Calculated properties

Crystal	Space group	Case	Method	Remark	Electron affinity [eV]
BeCd2SeTe2 (100)	No. 119	10.6 Å thick film	r²SCAN	-	3.7
Ga5AlN3As3 (10-10)	No. 157	10.7 Å thick film	HSE	-	4.2
Cs2KRhF6 (110)	No. 225	12.7 Å thick film	vdW-DF3-opt2	-	2.7
Ga5P3As2 (010)	No. 8	3.9 Å thick film	r²SCAN+D3(BJ)-ATM	-	3.6
Tl3Cd2I7 (010)	No. 55	14.7 Å thick film	LDA	-	3.9
In5AsSb4 (100)	No. 82	10.2 Å thick film	r²SCAN	doubtful: the cells may differ in a second way, such as a distortion that only some of them made, so their differences needn't come from the stated change	3.9
MgMn2O8	P-3m1	sheet, 2 layers	mTASK	-	6.5
MgZrTiO5	C2/m	(001) surface, 10.2 Å film	HSEsol	-	3.2
MgAl2GeO6 (110)	No. 15	12.5 Å thick film	GGA-PBEsol	-	4.5
Rb2PBr5	-	thin film exposing the (100) face, slab thickness of about 12 Å, surface indexed in the ordered cell	HSE12s	-	3.2
WMoS2Se2	No. 12	2D sheet, thickness of 3 layers	rev-vdW-DF2	doubtful	3.8
CaAs2 (010)	No. 11	5.7 Å thick film	HLE17	-	4.6
Rb4SSe (11-20)	No. 166	5.5 Å thick film	HSE	-	1.3
HfSnS4	Pmc21	sheet, 1 layer	HSE06+D3	-	6.0
InGa2BAs4 (010)	No. 8	5.9 Å thick film	HSE03	-	4.8
KAlTi2O6	C2/c	(110) surface, 13.5 Å film	vdW-DF3-opt2	-	2.2